Computed values

We ran r²SCAN+U on LiCuMnCl4 [Imma] and found that its CBM effective mass is 1.20 m_e. We ran r²SCAN+rVV10 on C16H11ClN2OS2 [P-1] and found that its CBM effective mass is 8.10 m_e. We ran r2SCAN on Pb(SCN)Cl [Pnma] and found that its CBM effective mass is 1.80 m_e. We ran r²SCAN+U+rVV10 on Mn4SiO4(TeO3)Br2 [P21/m] and found that its CBM effective mass is 12.00 m_e. We ran r²SCAN+rVV10 on Cs3Sc3NpSe8 [R-3m] and found that its CBM effective mass is 4.30 m_e. We ran r²SCAN+rVV10 on C5H6BrNO4S [P21/c] and found that its CBM effective mass is 12.00 m_e. We ran r²SCAN+rVV10 on SrGdAuSe3 [Cmcm] and found that its CBM effective mass is 0.75 m_e. We ran r2SCAN on K3PO4 [Pnma] and found that its CBM effective mass is 0.57 m_e. When ZnNiGeO4 [Cmcm] is calculated with r²SCAN+U, the CBM effective mass is 0.30 m_e. We ran r²SCAN+rVV10 on Tl3CeBi3S8 [R-3m] and found that its CBM effective mass is 23.00 m_e. We ran r2SCAN on BaLa2PtO5 [P4/mbm] and found that its CBM effective mass is 0.79 m_e. We ran r2SCAN on ZnGe(PO4)2 [C2/m] and found that its CBM effective mass is 0.45 m_e. When C9H9Br3N2O3 [P-1] is calculated with r²SCAN+rVV10, the CBM effective mass is 6.80 m_e. When KMgP3O9 [R3] is calculated with r2SCAN, the CBM effective mass is 0.57 m_e. When AuScTe2 [P21/c] is calculated with r²SCAN+rVV10, the CBM effective mass is 1.00 m_e. We ran r²SCAN+rVV10 on Ag4TiSe4 [I-42m] and found that its CBM effective mass is 1.70 m_e.